First-principles data

With PBEsol, we obtain for orthorhombic ordered Hf0.2Ti0.8N (Immm) a formation enthalpy of -1.94 eV per atom.
Calculations on the (11-20) surface plane of hexagonal Hf2N2Se (P63/mmc) (t_film = 7.2 Å) with HSE06 yield an E_vac − E_CBM of 4.13 eV.
With r2SCAN, we obtain for orthorhombic Zr3TiW2Si4 (Amm2) a transverse acoustic velocity vT in polycrystalline form of 3.785 km s⁻¹ and a θD from elastic constants of 490.9 K.
Calculations on Tl2TeCl2Br4 (C2/m) with HSE06 yield a smallest interatomic separation of 2.537 Å.
Calculations on InGa3P2As2 (Amm2) with r2SCAN yield an a of 4.012 Å, a unit-cell parameter b of 8.012 Å and a lattice parameter c of 11.37 Å.
With r2SCAN, we obtain for the (010) surface plane of orthorhombic Pb4SnSe2Te3 (Imm2) (t_film = 12.6 Å) (remark: doubtful: the k-points may have missed a band edge, or a crossing of bands) a computed smallest direct gap of 1.211 eV.
Calculations on tetragonal Ni4Cu3 (I4/mmm) with PBEsol yield a DOS within ~0.4 eV of EF of 1.170 states/eV per atom, a spin polarisation of the electronic states near the Fermi level of -39.86 % and a max. atomic spin moment ms of 0.438 μ_B.
With r2SCAN, we obtain for the (110) surface of Y5Pd4In (P4/mmm) (7.4 Å film) (remark: doubtful) a DOS within ~0.2 eV of EF of 0.603 states/eV per atom.
Calculations on a neutral Pd vacancy in tetragonal BaPdGeSi2 (I4mm) (45-atom supercell, referenced to the pure elements) with r2SCAN+SOC yield a formation energy of 2.81 eV.
With r2SCAN, we obtain for a neutral O vacancy in cubic Mn7CdO12 (40-atom simulation cell) a DOS within ~0.4 eV of EF of 0.188 states/eV per atom, a total spin moment per cell of 54 μ_B and a max. atomic spin moment ms of 3.791 μ_B.
With HSEsol, we obtain for Cr replacing Ti in orthorhombic TiIrSi (Pnma) (1-in-8 replacement) (remark: doubtful: the cells may be in different spin or electronic states, so their differences needn't come from the stated change) a DOS within ~0.4 eV of EF of 0.324 states/eV per atom.
Calculations on a neutral Ge self-interstitial in cubic ordered Mg2Si0.25Ge0.75 (Pm-3m) (24-atom supercell, referenced to the pure elements) with HSE06 (remark: doubtful: it includes the strain energy of another functional's geometry) yield a formation energy of 2.28 eV.
With HSEsol+SOC, we obtain for the (100) surface of La2Rh2Au (P4/mbm) (11.1 Å film) (remark: doubtful: it includes the strain energy of another functional's geometry) a γ_surf of 1.25 J/m2.
With HSE06, we obtain for orthorhombic Ti2TaNbAl10Hg2 (Pmm2) (distant pair) a DOS within ~0.4 eV of EF of 0.377 states/eV per atom.
With r2SCAN, we obtain for the (10-10) surface of YZrP2 (R-3m) (5.5 Å film) a γ_surf of 1.99 J/m2.
With HSE06, we obtain for the (010) surface plane of monoclinic PbCd2ZnSe4 (Cm) (t_film = 8.5 Å) a γ_surf of 0.15 J/m2.